DFT results

r²SCAN predicts that the Ni₂B/InAlAs₂(001) interface has an interfacial energy of 1.31 J/m^2.
r²SCAN+rVV10 with HSE06 band edges gives a TiSi₂(010) [Cmcm] contact on cubic BeS(110) (remark: this method failed a lab check: a barrier's change between two metals on one substrate) a Schottky barrier to the conduction band of 1.50 eV and a Schottky barrier to the valence band of 2.58 eV.
r²SCAN+rVV10 with HSE06 band edges predicts that a film of fluorite CaF₂(111) on orthorhombic SrGd₂O₄(001) (remark: 4f levels left out) has a valence band offset (CaF₂ relative to SrGd₂O₄) of -3.33 eV and a conduction band offset (CaF₂ relative to SrGd₂O₄) of 1.08 eV.
r²SCAN+rVV10 with HSE06 band edges gives Fd-3m MgAl2O4(111) on R-3 MgTiO3(01-12) a valence band offset (MgAl₂O₄ relative to MgTiO₃) of 0.24 eV and a conduction band offset (MgAl₂O₄ relative to MgTiO₃) of 2.25 eV.
r²SCAN+rVV10 with HSE06 band edges predicts that a film of tetragonal SrMoO₄(112) on rhombohedral BaGeF₆(101̄0) has a valence band offset (SrMoO₄ relative to BaGeF₆) of 2.62 eV and a conduction band offset (SrMoO₄ relative to BaGeF₆) of -0.76 eV.
r²SCAN+rVV10 with HSE06 band edges predicts that a film of cubic Cu₃NbS₄(110) on cubic La₂Hf₂O₇(110) has a valence band offset (Cu₃NbS₄ relative to La₂Hf₂O₇) of 2.23 eV and a conduction band offset (Cu₃NbS₄ relative to La₂Hf₂O₇) of -1.10 eV.
r²SCAN+rVV10 predicts that delafossite PtCoO₂(112̄0)/tetragonal TeO₂(101) has a shortest nearest-neighbour distance across the interface of 1.82 angstrom and an interface dipole of -0.11 eV.
r²SCAN with HSE06 band edges predicts that the ErSb/AlN(0001̄) interface (remark: this method failed its lab check; 4f levels left out) has a Schottky barrier to the conduction band of 2.01 eV and a Schottky barrier to the valence band of 3.60 eV.
r²SCAN+rVV10 with HSE06 band edges predicts that P42/mnm MnF2(101) on P-3m1 Ba5Ta4O15(0001) has a valence band offset (MnF₂ relative to Ba₅Ta₄O₁₅) of 0.11 eV and a conduction band offset (MnF₂ relative to Ba₅Ta₄O₁₅) of 0.58 eV.
r²SCAN+rVV10 gives orthorhombic SrSnO₃(010)/tetragonal HfO₂(001) a separation work of 1.65 J/m^2, a shortest nearest-neighbour distance across the interface of 1.97 angstrom and an interface dipole of -0.76 eV.
r²SCAN+rVV10 predicts that cubic DyH₂(111)/cubic CdSe(110) (remark: this method failed a lab check: work of separation) has a separation work of 1.06 J/m^2.
r²SCAN+rVV10 predicts that cubic MgAg(110)/zircon-type GdVO₄(100) has a shortest nearest-neighbour distance across the interface of 1.98 angstrom and an interface dipole of -0.35 eV.
r²SCAN+rVV10 gives bilayer PtI2 (remark: this method failed a lab check: normal stiffness) a normal interface stiffness (K_nn) of 47.3 GPa/nm.
dielectric-dependent hybrid r²SCAN predicts that BaTiO₃ in P4mm, No. 99 has a calculated energy gap including spin-orbit interaction of 3.67 eV. Experiment gives BaTiO3 (tetragonal, P4mm) a band gap of 3.3 eV.
r²SCAN+rVV10 with HSE06 band edges gives the Pt(110)/1L-PdS₂ contact (remark: the sheet didn't stay whole; this method failed a lab check: a barrier's change between two contacts, against spectra) a Schottky barrier to the conduction band of 0.858 eV and a Schottky barrier to the valence band of 1.379 eV.
r²SCAN+rVV10 gives hexagonal BN(0001)/cubic TaN(100), which rearranged (remark: this method missed its lab check) a normal component of the film's electronic dielectric tensor of 2.74.
r²SCAN+rVV10 gives bcc Ta(110)/tetragonal CoPt(100) a separation work of 5.70 J/m^2, a shortest nearest-neighbour distance across the interface of 2.61 angstrom and a work function of Ta minus that of CoPt of 0.27 eV.
r²SCAN+rVV10 with HSE06 band edges gives a hexagonal Zr(0001) contact on monoclinic LaTaO₄(100) (remark: this method failed a lab check: a barrier's change between two metals on one substrate) a Schottky barrier to the conduction band of 0.30 eV and a Schottky barrier to the valence band of 4.70 eV.
r²SCAN+rVV10 predicts that P-62m SrP(10-10) on Immm LiC(101) has a separation work of 0.82 J/m^2, a shortest nearest-neighbour distance across the interface of 2.51 angstrom and an interface dipole of 0.28 eV.
r²SCAN+rVV10 predicts that the Cu(001)–AlF₃(112̄0) (rhombohedral trifluoride structure) interface (remark: this method failed a lab check: a work of adhesion's change between two substrates) has an ideal work of separation (W_sep) of 0.30 J/m^2, a metal–substrate work of adhesion W_a (not exceeding 2σ_metal) of 0.30 J/m^2 and a wetting angle of 148 deg.
r²SCAN+rVV10 predicts that tetragonal MgF₂(100)/fluorite-type NiSi₂(110) (remark: an idealized interface; this method failed its lab check) has a reciprocal of the relaxed-ion interface capacitance per unit area of 4.1 m²/F and an added EOT (electronic + ionic response) of 1.4 angstrom.
r²SCAN+rVV10 with HSE06 band edges predicts that CuZn(110) on Hf-ended SrHfO3(010) (orthorhombic perovskite structure) has a Schottky barrier to the conduction band of 2.58 eV.
r²SCAN+rVV10 with HSE06 band edges gives SiH on HfNCl (remark: this method failed a lab check: barrier for holes) a valence band offset (HfNCl relative to SiH) of -1.908 eV.
HSE06+SOC predicts that a GaAs₀.₀₆₂₅P₀.₇₅Sb₀.₁₈₇₅/Ge heterostructure grown on Ge(110) has a valence band offset (GaAs₀.₀₆₂₅P₀.₇₅Sb₀.₁₈₇₅ relative to Ge) of -0.570 eV, a calculated E_g(GaAs₀.₀₆₂₅P₀.₇₅Sb₀.₁₈₇₅) of 1.539 eV and a calculated E_g(Ge) of 0.716 eV.
r²SCAN gives Sc in place of Ti at the interface of Ti5Si3(10-11) on Si(001) (0.56×10¹⁴ per cm²) (remark: the contact is strongly strained; an idealized interface; this method failed its lab check) a segregation energy E_seg from the Ti₅Si₃ interior of -0.76 eV.
r²SCAN+rVV10 with HSE06 band edges gives a film of orthorhombic P(010) on tetragonal CuInSe₂(101) a valence band offset (P relative to CuInSe₂) of 0.55 eV and a conduction band offset (P relative to CuInSe₂) of 0.20 eV.
r²SCAN+rVV10 gives tetragonal HgCdTe₂(100) [zincblende (110)]/tetragonal Sr₂ZnN₂(001) a separation work of 0.56 J/m^2, a shortest nearest-neighbour distance across the interface of 2.18 angstrom and an interface dipole of 2.19 eV.
r²SCAN+rVV10 gives hexagonal BeO(112̄0)/hexagonal Ti(101̄0) (remark: this method missed its lab check) a normal component of the film's electronic dielectric tensor of 2.95.
r²SCAN+rVV10 predicts that a film of tetragonal CuGaTe₂(110) on cubic InAs(110) (remark: this method missed its lab check) has a conduction band offset (CuGaTe₂ relative to InAs) of 1.09 eV.
r²SCAN with HSE06's opening predicts that the amorphous SiO₂/largely crystalline HfO₂ stack with an Ge–Th oxide layer, 75% Ge and 25% Th (remark: a learned potential made the glass) has a calculated slab band gap of 4.874 eV.
r²SCAN+rVV10 predicts that monoclinic Ni₅Ge₃(100)/zinc-blende AlSb(110) has a shortest nearest-neighbour distance across the interface of 2.34 angstrom and an interface dipole of 0.43 eV.
r²SCAN with HSE06 band edges gives the MgGa₂/AlGaAs₂(001) interface (remark: this method failed its lab check) a Schottky barrier to the conduction band of 0.70 eV and a Schottky barrier to the valence band of 1.04 eV.